{"formula": "NbSrRbO4", "sg": "P2_1/m", "xc": "r²SCAN shifted to the HSE06 gap", "refractive index along the b axis at 589 nm": 1.69, "index of refraction at 589 nm almost perpendicular to the ab-plane": 1.71, "refractive index at 589 nm for light polarized at 3° to a": 1.78}
{"formula": "diboron hexahydride", "sg": "P2_1/c", "xc": "r²SCAN+rVV10 shifted to the HSE06 gap", "refractive index at 589 nm for light polarized at 18° to a": 1.50, "refractive index along the b axis at 589 nm": 1.52, "refractive index at 44° from [001] at a wavelength of 589 nm": 1.58}
{"formula": "C8H8O4F2", "sg": "P-1", "xc": "r²SCAN+rVV10 shifted to the HSE06 gap", "refractive index at 21° from [001] at a wavelength of 589 nm": 1.47, "refractive index n at 27° from [010] (λ = 589 nm)": 1.70, "refractive index at 589 nm for light polarized at 38° to a": 2.37}
{"formula": "MgBeSi2P4", "sg": "I-4", "xc": "r²SCAN shifted to the HSE06 gap", "n(E ⊥ c) at 589 nm": 3.09, "index of refraction for c-polarized light (589 nm)": 3.14}
{"formula": "UCr2O6", "sg": "P-31m", "xc": "r²SCAN+U shifted to the HSE06 gap", "n(E ⊥ c) at 589 nm": 2.55, "index of refraction for c-polarized light (589 nm)": 2.62}
{"formula": "Mo2Fe2MgO8Cl2", "sg": "C2/m", "xc": "r²SCAN+U shifted to the HSE06 gap", "refractive index at 21° from [001] at a wavelength of 589 nm": 1.96, "refractive index along the b axis at 589 nm": 2.03, "refractive index at 589 nm for light polarized at 22° to a": 2.06}
{"formula": "Mn2CrTi3P6O24", "sg": "R3", "xc": "r²SCAN+U shifted to the HSE06 gap", "n(E ⊥ c) at 589 nm": 1.81, "index of refraction for c-polarized light (589 nm)": 1.64}
{"formula": "Co6OF11", "sg": "Amm2", "xc": "r²SCAN+U shifted to the HSE06 gap", "index of refraction along a at a wavelength of 589 nm": 1.67, "refractive index along the b axis at 589 nm": 1.59, "index of refraction for c-polarized light (589 nm)": 1.95}
{"formula": "Ga2GeO4F2", "sg": "Pnma", "xc": "r²SCAN shifted to the HSE06 gap", "index of refraction along a at a wavelength of 589 nm": 1.73, "refractive index along the b axis at 589 nm": 1.74, "index of refraction for c-polarized light (589 nm)": 1.72}
{"formula": "RbBi2Cl7", "sg": "Cmmm", "xc": "r²SCAN shifted to the HSE06 gap + SOC", "index of refraction along a at a wavelength of 589 nm": 2.33, "refractive index along the b axis at 589 nm": 2.51, "index of refraction for c-polarized light (589 nm)": 2.91}
{"formula": "BaIrF6", "sg": "R-3", "xc": "r²SCAN shifted to the HSE06 gap", "n(E ⊥ c) at 589 nm": 1.72, "index of refraction for c-polarized light (589 nm)": 1.82}
{"formula": "BiLaS3", "sg": "P2_1/m", "xc": "r²SCAN shifted to the HSE06 gap + SOC", "refractive index at 589 nm for light polarized at 21° to a": 3.62, "refractive index at 25° from [001] at a wavelength of 589 nm": 3.78, "refractive index along the b axis at 589 nm": 3.82}
{"formula": "Sr2BaTe3", "sg": "P-3m1", "xc": "r²SCAN+rVV10 shifted to the HSE06 gap", "n(E ⊥ c) at 589 nm": 2.50, "index of refraction for c-polarized light (589 nm)": 2.51}
{"formula": "GaAsO4", "sg": "Cmcm", "xc": "r²SCAN shifted to the HSE06 gap", "index of refraction along a at a wavelength of 589 nm": 1.84, "refractive index along the b axis at 589 nm": 1.85, "index of refraction for c-polarized light (589 nm)": 1.87}
{"formula": "LaTlNa2Br6", "sg": "R3", "xc": "r²SCAN+rVV10 shifted to the HSE06 gap", "n(E ⊥ c) at 589 nm": 1.85, "index of refraction for c-polarized light (589 nm)": 1.83}
{"formula": "Y4N2Te3", "sg": "C2/m", "xc": "r²SCAN+rVV10 shifted to the HSE06 gap", "refractive index along the b axis at 589 nm": 2.48, "refractive index at 36° from [001] at a wavelength of 589 nm": 2.92, "refractive index at 589 nm for light polarized at 21° to a": 3.27}
{"formula": "zircon-type PaSiO4", "xc": "r²SCAN shifted to the HSE06 gap", "n(E ⊥ c) at 589 nm": 1.84, "index of refraction for c-polarized light (589 nm)": 1.87}
{"formula": "AcCrUO6", "sg": "P-31c", "xc": "r²SCAN+U shifted to the HSE06 gap", "n(E ⊥ c) at 589 nm": 2.14, "index of refraction for c-polarized light (589 nm)": 2.01}
{"formula": "VNiK2S4", "sg": "Fddd", "xc": "r²SCAN+rVV10 shifted to the HSE06 gap", "index of refraction along a at a wavelength of 589 nm": 2.86, "refractive index along the b axis at 589 nm": 1.35, "index of refraction for c-polarized light (589 nm)": 2.75}
{"formula": "LuBiB2O6", "sg": "R-3", "xc": "r²SCAN shifted to the HSE06 gap + SOC", "n(E ⊥ c) at 589 nm": 2.07, "index of refraction for c-polarized light (589 nm)": 1.98}
{"formula": "K2GePoO6", "sg": "R3", "xc": "r²SCAN shifted to the HSE06 gap", "n(E ⊥ c) at 589 nm": 2.04, "index of refraction for c-polarized light (589 nm)": 1.87}
{"formula": "Mn2(BO3)F", "sg": "Pnma", "xc": "r²SCAN+U shifted to the HSE06 gap", "index of refraction along a at a wavelength of 589 nm": 1.76, "refractive index along the b axis at 589 nm": 1.72, "index of refraction for c-polarized light (589 nm)": 1.74}
{"formula": "CuRbCl4", "sg": "P2_1/c", "xc": "r²SCAN+rVV10 shifted to the HSE06 gap", "refractive index at 4° from [001] at a wavelength of 589 nm": 2.47, "refractive index along the b axis at 589 nm": 2.72, "refractive index at 589 nm nearly parallel to a*": 3.52}
{"formula": "MoSc2Na3O6", "sg": "C2/m", "xc": "r²SCAN+U shifted to the HSE06 gap", "index of refraction at 589 nm for light polarized perpendicular to the ab-plane": 1.93, "index of refraction along a at a wavelength of 589 nm": 2.09, "refractive index along the b axis at 589 nm": 2.09}
{"formula": "Rb2EuC2O6", "sg": "R-3m", "xc": "r²SCAN shifted to the HSE06 gap", "n(E ⊥ c) at 589 nm": 1.71, "index of refraction for c-polarized light (589 nm)": 1.56}
{"formula": "WZrCa2O6", "sg": "P2_1/c", "xc": "r²SCAN+U shifted to the HSE06 gap", "refractive index at 25° from [001] at a wavelength of 589 nm": 2.14, "refractive index at 589 nm for light polarized at 10° to a": 2.21, "refractive index along the b axis at 589 nm": 2.30}
{"formula": "Ca4BiO13P3", "sg": "P2_1/m", "xc": "r²SCAN shifted to the HSE06 gap", "refractive index along the b axis at 589 nm": 1.77, "refractive index at 589 nm for light polarized at 28° to a": 1.79, "refractive index at 58° from [001] at a wavelength of 589 nm": 1.81}
{"formula": "FeCoNaF6", "sg": "P-31c", "xc": "r²SCAN+U shifted to the HSE06 gap", "n(E ⊥ c) at 589 nm": 1.53, "index of refraction for c-polarized light (589 nm)": 1.48}
{"formula": "CrScKBr6", "sg": "C2/c", "xc": "r²SCAN+U+rVV10 shifted to the HSE06 gap", "refractive index at 34° from [001] at a wavelength of 589 nm": 1.80, "refractive index at 589 nm for light polarized at 37° to a": 1.86, "refractive index along the b axis at 589 nm": 1.88}
{"formula": "Ba6Mn5O16", "sg": "Cmce", "xc": "r²SCAN+U shifted to the HSE06 gap", "index of refraction along a at a wavelength of 589 nm": 2.19, "refractive index along the b axis at 589 nm": 2.28, "index of refraction for c-polarized light (589 nm)": 2.28}
{"formula": "Nb2RbPS10", "sg": "Pc", "xc": "r²SCAN shifted to the HSE06 gap", "n(589 nm) for E ⊥ bc": 2.36, "refractive index along the b axis at 589 nm": 2.47, "index of refraction for c-polarized light (589 nm)": 2.72}
{"formula": "CdNpVO6", "sg": "C2/c", "xc": "r²SCAN shifted to the HSE06 gap", "refractive index at 30° from [001] at a wavelength of 589 nm": 1.90, "refractive index along the b axis at 589 nm": 2.11, "refractive index at 589 nm for light polarized at 36° to a": 2.21}